| Formula | Space group | Theory | Cell volume per atom [A^3/atom] |
|---|---|---|---|
| Cu2Ni5O8 | P4/mnc | r²SCAN+U | 9.7 |
| BiCuTiO4 | Pc | r²SCAN+rVV10 | 12.9 |
| Li36Ni9Ge2O31 | C2 | r²SCAN+U | 9.2 |
| Ag3ZrNbS5 | P4mm | r²SCAN+rVV10 | 18.6 |